{"formula": "TiN(111), with a full layer of O in the places of the next N", "case": "one impact of a neutral 25 eV Ar atom, incident along the normal, on a line that passes 0.46 Å from O 0.9 Å above the top and 1.34 Å from Ti at the top, slab at 0 K, depths below the host's highest atom, negative above it", "xc": "r2SCAN molecular dynamics", "remark": "one trajectory, not a mean", "instantaneous separation r between the projectile and its nearest neighbour at 1.2 fs [Å]": 3.30, "instantaneous separation r between the projectile and its nearest neighbour at 7.1 fs [Å]": 2.66, "instantaneous separation r between the projectile and its nearest neighbour at 13 fs [Å]": 2.05, "instantaneous separation r between the projectile and its nearest neighbour at 20.4 fs [Å]": 1.59, "instantaneous separation r between the projectile and its nearest neighbour at 23.1 fs [Å]": 1.60, "instantaneous separation r between the projectile and its nearest neighbour at 32.2 fs [Å]": 2.05}